First-principles data

- Cl substituting for Si at the Σ3 (111)[1-10] symmetric tilt grain boundary in fluorite NiSi2, one solute atom per 0.88 nm²: PBEsol (remark: not checked against measurements) ΔE_seg for the lowest-energy segregation site, bulk NiSi2 substitutional reference (negative = attractive) -1.80 eV